r²SCAN run on InAl2AsSb2 (P1), neutral Sb vacancy defect (next to 1 Al and 3 In), 48-atom cell finished: avg. 1NN radial relaxation around the defect (+ outward, − inward) = -0.375 Å, largest displacement magnitude among host-lattice atoms = 0.788 Å
GGA-PBEsol run on strontium cobalt antimonide (SrCo2Sb2) (I4/mmm), (101) surface, 4.0 Å film finished: work function Φ = 4.29 eV
GGA-PBEsol run on Si2GeSn (Fmm2), (100) surface, 12.1 Å film, hydrogen-capped finished: IP = 4.46 eV
SOGGA run on palladium selenide (PdSe2), (11-20) slab, about 8 Å thick finished: density of states within about 0.2 eV of the Fermi energy = 0.481 states/eV per atom
GGA-PBEsol run on AmOCl (P4/nmm) finished: lattice parameter a = 3.946 Å, unit cell dimension c = 6.682 Å [expt.: a = 4 Å]
r²SCAN run on Zr3CoNi2Al3 (P-62m) finished: density of states within about 0.4 eV of the Fermi energy = 0.642 states/eV per atom
DFT-LDA run on calcium lanthanum tin oxide (CaLa2SnO6) (R-3), Ta atom occupying a Sn lattice site, 1 in 4 finished: net spin magnetic moment per cell = 0.999 μ_B, max. atomic spin moment m_s = 0.416 μ_B
PET-OMat-S (machine-learned potential) run on Ni-Ag-Bi compound NiAgBi2 (P-3m1) finished: formation energy per atom = 0.02 eV per atom